Simulation summary

Crystal	Symmetry	System	Method	Remark	Atomic RMSD from ideal lattice sites [Å]	Largest principal strain against the perfect crystal at equal volume (in any cell, uncertain by up to 2 points) [%]
tantalum metal	#229	random distribution of P on the Ta sublattice, 6.0 per 100 lattice sites	PBEsol	-	0.19	1.6
platinum monosilicide	#62	random vacancies on the Pt sublattice, 12.0 per 100 lattice sites, or 24% of the Pt sites	PBEsol	the perfect host distorts too; part may come from the host's own distortion; a cell changed shape, which a film might not allow	0.28	4.2
moly disilicide	#139	antisite mixing between the sublattices, long-range order parameter 0.90, where 1 is ordered and 0 random	PBEsol	-	0.13	0.4
TiSi	Pnma	randomly placed Ti vacancies, 12.0 per 100 lattice sites, or 24% of the Ti sites	PBEsol	-	0.17	1.4